Simulation summary

One Ar atom in organosilicate glass (SiCOH) with two methyl groups to three Si (modelled as Si27C18O45H54) (at one cell's lowest site, centred 2.9 Å from the nearest atom of the undisturbed glass, closest contact Ar to H 3.01 Å) was studied in r²SCAN+rVV10 (remark: not checked against measurements; the glass is a bond-switching model), where its solution energy (relative to the free gas, negative if bound) equals -0.18 eV and its solution-energy zero-point correction ΔE_ZPE equals 0.01 eV. a Pca2_1 ZrO₂ (100) slab in vacuum (6 cation layers) (polar axis c, with 1 × (O replaced by 2 Cl) on each face per 26 Å² cell) was studied in r²SCAN+rVV10 (remark: not checked against measurements; the k-mesh can miss a band edge), where its electron affinity E_vac − EC (bulk EC, avg. of both faces) equals 4.16 eV.